First-principles data

compound  symmetry  case  method  remark  result
RuSi  Pm-3m  dissolved Ta, rich limits set by the pure elements or spontaneous vacancies, ignoring other compounds  PBEsol on r2SCAN geometries  the same calculation in r2SCAN missed its lab check; this route is in doubt  equilibrium activation energy Q for diffusion via Ru vacancies in the Ru-rich limit, measured from its lowest-energy site 6.02 eV; activation energy for Ru-vacancy-mediated diffusion at equilibrium under Si-rich conditions, referenced to the most stable site 4.00 eV
RuTi  Pm-3m, No. 221  Ni solute, rich limits from the elemental reference phases or the onset of spontaneous vacancy formation, neglecting secondary compound phases  RPBE on r2SCAN geometries  the same calculation in r2SCAN missed its lab check; this route is in doubt  equilibrium activation energy Q for diffusion via Ru vacancies in the Ru-rich limit, measured from its lowest-energy site 6.59 eV; activation energy for Ti-vacancy-mediated diffusion at equilibrium under Ru-rich conditions, referenced to the most stable site 4.51 eV; activation energy for Ru-vacancy-mediated diffusion at equilibrium under Ti-rich conditions, referenced to the most stable site 4.68 eV; equilibrium activation energy Q for diffusion via Ti vacancies in the Ti-rich limit, measured from its lowest-energy site 8.52 eV